DFT results

Ga2In4As3Sb3 (space group P3m1) by PET-OMAD-S+D3(BJ) (machine-learned potential) -> bulk modulus B 51 GPa